Simulation summary

[r²SCAN ΔSCF on r²SCAN+rVV10 geometries] (101)-oriented α-cristobalite SiO2 with a single-silanol surface concentration of 4.9 × 10¹⁴ cm⁻², C atom (in a molecule with no bond to the surface; bonded to 3 H and C) of intact adsorbed EtCOOH, coverage 0.61 per nm² (remark: not checked against measurements): core-level C 1s binding-energy shift (relative to C bonded to 3 H and C in gaseous EtCOOH) = -0.31 eV, initial-state part of the C 1s shift (relative to C bonded to 3 H and C in gaseous EtCOOH) = 0.47 eV, final-state (screening) part of the C 1s shift (relative to C bonded to 3 H and C in gaseous EtCOOH) = -0.78 eV